## low-density a-InGaZnO4 (ρ = 4.75 g/cm³), Zn atom (bonded to 4 O; 3.06 Å from the defect) at an O vacancy holding one H (charge -1; as H on metal; the missing O was bonded to 1 In, 1 Ga and 1 Zn; nearest metals In at 1.7 Å, Zn at 1.8 Å, Ga at 2.3 Å, In at 3.7 Å and In at 4.2 Å)
r2SCAN results
remark: such values missed their lab check; a learned potential made the glass; metals trap two of the electrons, and in HSE06 such forms are almost never as stable as charge +1
quadrupole coupling C_Q of ⁶⁷Zn: 26.0 MHz
field-gradient asymmetry η: 0.66